First-principles data

- dried amorphous SiO2, with strained, exposed Si and 1.4 free OH per nm², N atom (in C6H16HfN2; bonded to 2 C and Hf) of reacted Hf(NEtMe)4 (split into C6H16HfN2 (on O and Si) and 2 × C3H8N (on Si)), coverage 0.69 per nm²: r2SCAN ΔSCF on r2SCAN+rVV10 geometries (remark: its lab check passed, but had no case like this; one small patch, and a learned potential made the glass; the surface is metastable, as it has a lower form; other products may be lower) core-level N 1s binding energy (from the vacuum level of the adsorbate-free surface, calibrated to one measured line) 403.23 eV
- clean (100) surface of TiN, surface N atom (bonded to 5 Ti, and to Ru of the adsorbate; 0.1 Å below the adsorbate-free surface's top heavy atom) beside intact adsorbed RuO4, coverage 0.86 per nm²: RPBE ΔSCF on r2SCAN+rVV10 geometries (remark: its lab check passed, but had no case like this; partly dissociated, with a bond stretched by over 18%) core-level N 1s binding energy (from the Fermi level, calibrated to one measured line) 397.47 eV, core-level N 1s binding-energy shift (relative to the substrate's own line) 0.25 eV
- amorphous Al2O3 capacitor with TaN(001) electrodes and 4.8 excess O atoms per nm², N atom (bonded to 6 Ta at 2.17 to 2.27 Å; 4.4 Å into the electrode from the electrode's outer plane) in a stack: r2SCAN ΔSCF (remark: atoms' shifts narrowly missed their lab check; one small model of the interface; the stack has a lower, rebuilt form) core-level N 1s binding energy (from the Fermi level, calibrated to one measured line) 398.14 eV, core-level N 1s binding-energy shift (relative to the mean line inside the electrode) -0.01 eV
- β-Si3N4(0001) slab terminated by 6.0 NH2 and 6.0 NH per square nanometer of surface, N atom (in C7H14HfN3; bonded to 2 C and Hf; accepting an H bond from N) of the adsorbed product of the step N-Hf(C5H5)(NMe2)2* + N2H4 → N-Hf(C5H5)(NMe2)(NHNH2)* + HNMe2 (earlier: HfCp(NMe2)3 binds at N-H and loses NMe2 as HNMe2), coverage 0.67 per nm²: HSE06 ΔSCF on r2SCAN+rVV10 geometries (remark: its lab check passed, but had no case like this; the product may have lower forms) core-level N 1s binding energy (from the vacuum level of the adsorbate-free surface, calibrated to one measured line) 401.66 eV, core-level N 1s binding-energy shift (relative to the substrate's own line) 1.22 eV
- a-Al2O3 (7.2 OH/nm²), N atom (in C6H19AlN3; bonded to 2 C and Al; accepting an H bond from O) of reacted Al(NMe2)3 (turned into C6H19AlN3 (with H from the slab, on Al and O)), coverage 0.90 per nm²: r2SCAN ΔSCF on r2SCAN+rVV10 geometries (remark: its lab check passed, but had no case like this; one small patch, and a learned potential made the glass; the surface is metastable, as it has a lower form; other products may be lower) core-level N 1s binding energy (from the vacuum level of the adsorbate-free surface, calibrated to one measured line) 403.37 eV
- bare Ru(0001) slab, N atom (in H3NSi3; bonded to 3 Si, and to Ru of the surface) of reacted trisilylamine (split into H6NSi3 (on Ru) and 3 × H (on Ru)), coverage 0.99 per nm²: RPBE ΔSCF on r2SCAN+rVV10 geometries (remark: its lab check passed, but had no case like this; other products may be lower) core-level N 1s binding energy (from the Fermi level, calibrated to one measured line) 397.28 eV
- hydroxylated monoclinic HfO2(-111) surface (2.3 terminal OH/nm², 2.3 bridging OH/nm²), N atom (bonded to 2 C and Si; one of 2 alike) of intact adsorbed SiH(NMe2)3, coverage 0.76 per nm²: HSE06 ΔSCF on r2SCAN+rVV10 geometries (remark: its lab check passed, but had no case like this) core-level N 1s binding energy (from the vacuum level of the adsorbate-free surface, calibrated to one measured line) 403.85 eV
- (-111)-oriented monoclinic ZrO2 after surface hydroxylation (4.5 × 10¹⁴ OH/cm² in bridging sites), N atom (in C9H24N3Zr; bonded to 2 C and Zr, and to Zr of the surface; one of 2 alike) of the adsorbed product of the step O-H* + Zr(NEtMe)4 → O-Zr(NEtMe)3* + HNEtMe, coverage 0.75 per nm²: HSE06 ΔSCF on r2SCAN+rVV10 geometries (remark: its lab check passed, but had no case like this; the product may have lower forms) core-level N 1s binding energy (from the vacuum level of the adsorbate-free surface, calibrated to one measured line) 402.55 eV
- SiO2 on the basal planes of 4H-SiC, added N atom (bonded to 3 Si at 1.71 to 1.76 Å; 4.1 Å into the 4H-SiC from the interface at the Si face (0001) of 4H-SiC) at a C vacancy with 3 N in place of 3 Si beside it (charge -3; 3.8 Å into the 4H-SiC from the interface at the Si face (0001) of 4H-SiC) in a stack: PBEsol ΔSCF on HSE06 geometries (remark: atoms' shifts narrowly missed their lab check; one small model of the interface; includes a wider rearrangement of the stack; atoms move off their sites) core-level N 1s binding energy (from the valence band maximum of 4H-SiC, calibrated to one measured line) 395.30 eV
- amorphous InGaZnO4 with 6.9 OH per nm², N atom (bonded to 2 C and Zr, and to Ga of the surface) of intact adsorbed Zr(NMe2)4, coverage 0.86 per nm²: HSE06 ΔSCF on r2SCAN+rVV10 geometries (remark: its lab check passed, but had no case like this; one small patch, and a learned potential made the glass; the surface is metastable, as it has a lower form; at best metastable, as a reacted form is lower) core-level N 1s binding energy (from the vacuum level of the adsorbate-free surface, calibrated to one measured line) 403.49 eV
- Si3N4 on GaN(1-100), mean line of the regular N atoms inside the GaN in a stack: r2SCAN ΔSCF on HSE06 geometries (remark: one small model of the interface) core-level N 1s binding energy (from the valence band maximum of GaN, calibrated to one measured line) 395.72 eV
- bare Rh(111) slab, N atom (bonded to 3 Rh of the surface) of reacted NF3 (split into N (on Rh) and 3 × F (on Rh)), coverage 1.01 per nm²: PBEsol ΔSCF on r2SCAN+rVV10 geometries (remark: its lab check passed, but had no case like this; other products may be lower) core-level N 1s binding energy (from the Fermi level, calibrated to one measured line) 397.64 eV
- gaseous tetrakis(dimethylamido)zirconium (Zr(NMe2)4), N atom (bonded to 2 C and Zr; one of 4 alike), isolated molecule: HSE06 ΔSCF on r2SCAN+rVV10 geometries (remark: its lab check passed, but lacked some of these elements) core-level N 1s binding energy (from the vacuum level, calibrated to one measured line) 402.87 eV, core-level N 1s binding-energy shift (relative to N bonded to 3 H in gaseous NH3) -2.65 eV
- bare W(110), N atom (bonded to 3 C, and to W of the surface; one of 2 alike) of intact adsorbed 1,3-dimethylimidazol-2-ylidene, coverage 0.88 per nm²: RPBE ΔSCF on r2SCAN+rVV10 geometries (remark: its lab check passed, but had no case like this) core-level N 1s binding energy (from the Fermi level, calibrated to one measured line) 400.20 eV
- bare Si(100), with buckled dimers (p(2×2)), N atom (in C2H6N; bonded to 2 C, and to Si of the surface) of reacted SiH(NMe2)3 (split into C4H13N2Si (on Si) and C2H6N (on Si)), coverage 0.85 per nm²: HSE06 ΔSCF on r2SCAN+rVV10 geometries (remark: its lab check passed, but had no case like this; other products may be lower) core-level N 1s binding energy (from the vacuum level of the adsorbate-free surface, calibrated to one measured line) 403.34 eV
- clean (110) surface of NiAl, N atom (bonded to O, and to 2 Ni and Al of the surface) of intact adsorbed NO, coverage 1.08 per nm²: RPBE ΔSCF on r2SCAN+rVV10 geometries (remark: its lab check passed, but had no case like this) core-level N 1s binding energy (from the Fermi level, calibrated to one measured line) 398.53 eV
- AlN(0001) with 0.75 F per top-layer Al atom, surface N atom (bonded to 4 Al; 2.2 Å below the surface's top heavy atom; one of 7 alike): r2SCAN ΔSCF on r2SCAN+rVV10 geometries (remark: its lab check passed, but had no case like this; the slab has an unscreened polarization field) core-level N 1s binding energy (from the vacuum level, calibrated to one measured line) 403.39 eV, final-state (screening) part of the N 1s shift (relative to the substrate's own line) 0.01 eV
- gaseous tris(dimethylamido)(isopropyl)tin (Sn(iPr)(NMe2)3), N atom (bonded to 2 C and Sn; one of 3 alike), isolated molecule: PBEsol ΔSCF on r2SCAN+rVV10 geometries core-level N 1s binding energy (from the vacuum level, calibrated to one measured line) 403.32 eV, core-level N 1s binding-energy shift (relative to N bonded to 3 H in gaseous NH3) -2.20 eV
- Mo(110) with one threefold-site O atom per two top-layer Mo atoms (2×1 periodicity), N atom (bonded to C and N, and to Mo of the surface) of intact adsorbed 1,2,4-triazole, coverage 0.89 per nm²: RPBE ΔSCF on r2SCAN+rVV10 geometries (remark: its lab check passed, but had no case like this) core-level N 1s binding energy (from the Fermi level, calibrated to one measured line) 400.21 eV
- bare CoSi2(111), ending in a Si-Co-Si trilayer, N atom (bonded to 2 H and C, and to Si of the surface) of intact adsorbed MeNH2, coverage 0.91 per nm²: r2SCAN ΔSCF on r2SCAN+rVV10 geometries (remark: its lab check passed, but had no case like this) core-level N 1s binding energy (from the Fermi level, calibrated to one measured line) 400.94 eV
- bare NiSi(010), in the setting Pnma, whose b is the shortest axis, N atom (bonded to N) of intact adsorbed N2, coverage 0.89 per nm²: PBEsol ΔSCF on r2SCAN+rVV10 geometries (remark: its lab check passed, but had no case like this; the thin slab distorts; the surface is metastable, as it has a lower form) core-level N 1s binding energy (from the Fermi level, calibrated to one measured line) 399.53 eV
- (100) surface of Si0.5Ge0.5 with each dimer capped by OH at silicon and H at germanium, the groups alternating sides along the row, N atom (in C6H18HfN3; bonded to 2 C and Hf; one of 3 alike) of the adsorbed product of the step O-H* + Hf(NMe2)4 → O-Hf(NMe2)3* + HNMe2, coverage 0.82 per nm²: PBEsol ΔSCF on r2SCAN+rVV10 geometries (remark: its lab check passed, but had no case like this; one random arrangement of the alloy; the product may have lower forms) core-level N 1s binding energy (from the vacuum level of the adsorbate-free surface, calibrated to one measured line) 402.57 eV
- bare Ir(111) slab, N atom (in C2H6N; bonded to 2 C, and to Ir of the surface) of reacted ZrCp(NMe2)3 (split into C9H17N2Zr (on Ir) and C2H6N (on Ir)), coverage 0.98 per nm²: PBEsol ΔSCF on r2SCAN+rVV10 geometries (remark: its lab check passed, but had no case like this; other products may be lower) core-level N 1s binding energy (from the Fermi level, calibrated to one measured line) 397.79 eV
- clean (110) surface of RuAl, N atom (bonded to 2 C and Hf) of intact adsorbed HfCp(NMe2)3, coverage 1.00 per nm²: r2SCAN ΔSCF on r2SCAN+rVV10 geometries (remark: its lab check passed, but had no case like this; partly dissociated, with a bond stretched by over 18%; at best metastable, as a reacted form is lower; the hole is probably overscreened in this small cell; a charge-transfer final state, so the main line may lie higher) core-level N 1s binding energy (from the Fermi level, calibrated to one measured line) 397.85 eV